Calculated properties

gaseous Os(OH), name: hydroxoosmium by ωB97M-V//ωB97X-D3(BJ) => Os 6s share of the extra electron's orbital in the relaxed anion 33 %, Os 5d share of the extra electron's orbital in the relaxed anion 29 %, O 2p share of the extra electron's orbital in the relaxed anion 17 %, share of the extra electron's orbital in the relaxed anion that lies outside the free atoms' occupied shells 19 %, root-mean-square radius of the extra electron's orbital in the relaxed anion 1.9 Å